Simulation summary

| Compound | Symmetry | Case | Method | Density of states within about 0.2 eV of the Fermi level [states/eV per atom] |
|---|---|---|---|---|
| orthorhombic Ta8Pt(001) slab | Fmmm | 20.5 Å film | HSE06 | 0.696 |